DFT results

DFT (r2SCAN) run on ScNiAs₂ [P4/nmm] finished: V/N = 16 Å3/atom
DFT (r2SCAN) run on Nb₃FeRu₂ [Cmmm] finished: ħω_p = 3.04 eV, Fermi-surface rms average of vF = 3.15 ×10⁵ m/s, resistivity–mean free path product (ρλ) = 19.0 ×10⁻¹⁶ Ω m², minimum plasma frequency = 2.77 eV, highest plasma frequency ωp in any direction = 3.20 eV, ρλ along the most favorable axis = 16.6 ×10⁻¹⁶ Ω m²
DFT (r2SCAN) run on NaIn(SeO₃)₂ [Pnma] finished: conduction-band effective mass along b = 0.51 m_e, electron mass parallel to the c-axis = 1.1 m_e, electron effective mass along a = 2.1 m_e
DFT (r2SCAN) run on MoCo₅ [P6̄2m] finished: N_4d(EF) of Mo in states/(eV·Mo atom) = 0.74, N_3d(EF) of Co in states/(eV·Co atom) = 0.88